| Crystal | Symmetry | Case | Functional | Remark | Result |
|---|---|---|---|---|---|
| amorphous InGaZnO4 | - | O atom (bonded to 2 In and 1 Ga; 3.31 Å from the defect) at an O vacancy holding one H (charge +1; as H on metal; the missing O was bonded to 2 Ga and 1 Zn; nearest metals Ga at 1.8 Å, Zn at 2.0 Å, Ga at 2.8 Å, In at 2.9 Å and In at 3.4 Å) | LAK on r2SCAN geometries | such values missed their lab check; a learned potential made the glass; includes a lasting rearrangement of the glass | nuclear quadrupole coupling constant C_Q of ¹⁷O 5.67 MHz |
| tetragonal BaTiO3 | P4mm | Sn on Ti's site, with the pure elements as reservoirs | hybrid DFT (HSE06) | the perfect host is probably unstable at 0 K; a hybrid suits this metal reservoir poorly; not checked against measurements | defect formation enthalpy with the Fermi energy at midgap 4.93 eV; favoured charge state with the Fermi energy at the middle of the band gap 0.00 e; formation energy at the VBM for charge state 0 4.93 eV |
| rock-salt MgO with 1 Be for Mg in 16 formula units | - | (001) film at +2% biaxial strain, space group Cm, pseudocubic axes a ≤ b | r2SCAN+rVV10 | not checked against measurements | a-axis lattice constant 4.258 Å; unit-cell edge length b 4.258 Å; unit cell parameter c 4.126 Å; V per formula unit 18.70 Å3; maximum deviation of the cell angles from 90° 0.2 ° |
| OH/H-terminated Si0.5Ge0.5(100) (OH on Si and H on Ge of each dimer, alternating sides along the row) | - | O atom (in C5H8O2; bonded to C, and to Si of the surface; accepting an H bond from O) of reacted acetylacetone (enol) (inserted into a surface Ge-Si bond), at a coverage of 0.82/nm² | r2SCAN+rVV10 | one random arrangement of the alloy; other products may be lower | d(O–C) 1.44 Å; O–Si bond length to the surface 1.65 Å; r(H···A) as hydrogen-bond acceptor from O–H 1.79 Å; height above the topmost non-hydrogen atom of the adsorbate-free surface -0.2 Å |
| Si (Fd-3m) with Sn on 3.12% of the Si sites (1.5×10²¹ cm⁻³) | - | periodic array of neutral dopants, at the undoped r2SCAN lattice, no spin-orbit coupling | TASK on r2SCAN geometries | the same calculation in HSE06 missed its lab check | computed dopant-induced band-gap change ΔEg between host-derived band edges -0.071 eV |
| the reaction CH3C(CH)OH* → CH3C(CH)O* + H* on Ir(111) | - | - | harmonic transition-state theory on optB88-vdW//rev-vdW-DF2 | the same calculation in rev-vdW-DF2 missed its lab check on barriers | log₁₀ of the forward rate constant kf (s⁻¹) at 200 °C 10.5; log₁₀ of the forward rate constant kf (s⁻¹) at 300 °C 11.1; log₁₀ of the forward rate constant kf (s⁻¹) at 400 °C 11.6; log10 kb (s⁻¹ per site, unit coverages) at 300 °C 4.4 |
| amorphous HfO2 with 6.7 OH per nm² | - | reaction O-[C3H9Si]* + Hf(NMe2)4 → O-Hf(NMe2)3* + [C3H9Si]NMe2 (Hf(NMe2)4 = tetrakis(dimethylamido)hafnium) at a full inhibitor layer of hexamethyldisilazane (bound by SiMe3(NHSiMe3) + H* → SiC3H9* + SiC3H11N; 2.5 per nm²), 1.19 nm² cell | optB88-vdW//r2SCAN+rVV10 | not checked against measurements; one patch of a glass that a learned potential made; other bonds change too | ΔE_rxn (separated reactants → adsorbed products) -0.54 eV; ΔE, separated reactants → separated products -0.29 eV |
| β-Si3N4 | - | As_Si, charge state -3 | DFT (r2SCAN) | - | N Bader charge (mean of 2 atoms, 1.6 Å from defect centre) -2.04 e; Bader atomic charge at a single N site (distance to defect centre: 2.3 Å) -2.20 e; Bader atomic charge at a single Si site (distance to defect centre: 2.6 Å) 3.02 e; Bader atomic charge at a single N site (distance to defect centre: 2.8 Å) -2.20 e; Si Bader charge (mean of 2 atoms, 2.8 Å from defect centre) 3.08 e; Bader atomic charge at a single Si site (distance to defect centre: 2.9 Å) 3.08 e |
| pristine cobalt (0001) substrate | - | C atom (bonded to H and 2 C) of intact adsorbed aniline, at a coverage of 1.19/nm² | r2SCAN ΔSCF on r2SCAN+rVV10 geometries | its lab check passed, but had no case like this | C 1s core-level binding energy (CLBE, Fermi-level reference, aligned to one measured peak) 284.75 eV |
| reaction RuCp2* → Ru(cyclo[CCHCHCHCH])(Cp)* + H* on Ru(0001) precovered with 1.3 (Cp) per nm² | - | A = 1.59 nm² | r2SCAN+rVV10//rev-vdW-DF2 | the same calculation in rev-vdW-DF2 missed its lab check on clean surfaces' barriers; any barrier to entering the layer is left out; the top lies below the separated reactants or products | ETS − E(gas-phase reactant) -0.91 eV |
| the reaction Mo(N(CH3)2)4(g) + 2 N2H4(g) → Mo(s) + 8 HCN(g) + 12 H2(g) | - | - | CCSD(T) with measured sublimation enthalpies | - | ΔH(298 K) of reaction 7.53 eV |
| HfZrO4 | P21 | Ga on Hf's site, an ordered alloy | DFT (r2SCAN) | this charge state isn't settled | Bader charge of the Ga atom in charge state -3 0.92 e |
| precursor complex for gas-phase conversion of MoOCl4 and Si(CH3)(OSiH3)3 into MoO(CH3)Cl3 and SiCl(OSiH3)3 | - | singlet; second reactant: a molecular model of a methyl; surface modeled: a low-k organosilicate | ωB97X-D3(BJ) | - | length of the Mo–Cl bond that is cleaved in the reaction 2.29 Å; Mayer bond order of the reaction's scissile Mo–Cl bond 1.05; length of the Si–C bond that is cleaved in the reaction 1.84 Å; Mayer bond order of the reaction's scissile Si–C bond 1.25; Mo–C distance (bond formed in the reaction) 4.20 Å; molybdenum-carbon bond order from Mayer analysis for the bond that the reaction forms 0.00 |
| an interstitial O2 molecule in amorphous In2O3 | - | at a site beside a void where it rests at charge 0 as a triplet O2 molecule, with O bonded to In at 2.62 Å, In at 2.64 Å, and O bonded to no metal | DFT (r2SCAN) | a learned potential made the glass; not checked against measurements, and a related check on crystals missed; one site in one model | correlation energy U including structural relaxation 0.10 eV |
| gas-phase reaction (CH3)2NNH2 → N(CH3)2 + NH2 | - | - | ωB97M-V//PBE0-D3(BJ) | not checked against measurements | ΔH_298K of reaction 259.3 kJ/mol |
| densified amorphous SiO2 | - | one He atom, at one cell's lowest site, centred 3.02 Å from the nearest atom of the undisturbed glass, closest contact He to O 3.03 Å | r2SCAN+rVV10 | not checked against measurements; the glass is a bond-switching model | dissolution energy (referenced to the free gas, negative if favorable) -0.05 eV; zero-point energy correction to the solution energy 0.02 eV |
| gaseous RhCp(C2H4) | - | name: (cyclopentadienyl)(ethylene)rhodium | ωB97M-V//ωB97X-D3(BJ) | - | triplet energy relative to the singlet (without ZPE) 0.34 eV |
| the second transition state in the aqueous cleavage of the Si-N bond of SiH-NH at a corner of the cage Si4(NH)6, whose other corners bear H (a cluster model of silicon nitride) by water | - | 3 further explicit waters, in pure water, associative path; at this point: Si-N breaks | B3LYP-D4/C-PCM | - | distance between the central Si and the leaving N 2.059 Å; imaginary frequency (absolute value) 72 1/cm |
| dissociation of [Cd(H2PO4)(H2O)5]⁺ into [Cd(HPO4)(H2O)5] and H⁺ in aqueous solution | - | ligand, in any protonation state: phosphate | ωB97M-V/SMD//B3LYP-D4 with 12 explicit outer waters plus a DLPNO-CCSD(T) correction found without them | the same calculation in ωB97M-V/SMD missed its lab check; the method's mean absolute error on like measurements is 1.9 log units | pKa value at 25 °C 5.1 |
| gas-phase dissociative ionization e⁻ + MoCpCl(CO)2 → MoCl(CO)2⁺ + Cp + 2 e⁻ | - | - | r2SCAN-D4//ωB97X-D3(BJ) | not checked against measurements; a ground state's spin is unsure | thermochemical threshold Eth(0 K) 11.79 eV |
| gas-phase reaction e + SiFBr2I → SiFBr2 + I⁺ + 2e | - | - | r2SCAN-D4//ωB97X-D3(BJ) | not checked against measurements | thermochemical threshold Eth(0 K) 13.37 eV |
| gas-phase reaction Zn(acac)2(PH3) → Zn(acac)2 + PH3 | - | acac: acetylacetonato | CCSD(T)//PBE0-D3(BJ) | not checked against measurements; a ligand is only loosely held | BDE_298 11.7 kJ/mol |
| pristine p(2×2)-reconstructed Si(100) with buckled dimers | - | surface Si atom (bonded to 3 Si, and to Si of the adsorbate; 0.3 Å below the adsorbate-free surface's top heavy atom) beside reacted SiF4 (split into F3Si (on Si) and F (on Si)), at a coverage of 0.85/nm² | r2SCAN+rVV10 | other products may be lower | shortest Si–Si bond length 2.35 Å; d_max(Si–Si) 2.42 Å; Si–Si(adsorbate) bond length 2.31 Å |
| bare wurtzite ZnO(10-10) | - | ordered monolayer of the thiol C8H18S (R-SH → RS* + H*, R = octyl, H* on a surface anion), 3.98 × 10¹⁴ molecules/cm², 2 per cell | optB88-vdW on rev-vdW-DF2 geometries | not checked against measurements | SAM formation energy per molecule vs the unfunctionalized surface and gas-phase precursor (negative if exothermic) -2.74 eV |